DFT results

MoSi$_{2}$ (space group I4/mmm, tetragonal), self-supporting film (orientation (001), thickness 0.39 nm), 3 atomic layers thick, Si surface and Mo subsurface layers on each side, 1.29 Å apart before relaxation by PBEsol on rescaled r2SCAN geometries (remark: this method missed its lab check on elements' work functions; the relaxation wasn't fully converged) => electron work function 4.44 eV
Mo(110) surface carrying 3.6 adsorbed nitrogen atoms per nm², with no termination before adsorption, in-plane supercell area: 0.84 nm2 by r2SCAN+rVV10 (remark: this method missed its lab check on level shifts) => E$_{vac}$ − E$_{F}$ 5.03 eV, shift in work function (ΔΦ) caused by the surface modification 0.37 eV
C adlayer on the Ru(0001) surface, periodic surface cell of 1.02 square nanometres by rev-vdW-DF2 => surface work function at 1.0 adsorbates/nm² 5.39 eV, average Bader charge per adsorbate at a coverage of 1.0 nm⁻² -0.63 e, surface work function at 3.9 adsorbates/nm² 5.69 eV, average Bader charge per adsorbate at a coverage of 3.9 nm⁻² -0.61 e, surface work function at 5.9 adsorbates/nm² 5.88 eV, average Bader charge per adsorbate at a coverage of 5.9 nm⁻² -0.56 e
surface-bound NH$_{2}$ on the (211) facet of rhodium, periodic surface cell of 1.07 square nanometres by rev-vdW-DF2 => surface work function at 0.9 adsorbates/nm² 4.72 eV, average Bader charge per adsorbate at a coverage of 0.9 nm⁻² -0.24 e, surface work function at 3.7 adsorbates/nm² 3.57 eV, average Bader charge per adsorbate at a coverage of 3.7 nm⁻² -0.26 e, surface work function at 5.6 adsorbates/nm² 2.98 eV, average Bader charge per adsorbate at a coverage of 5.6 nm⁻² -0.27 e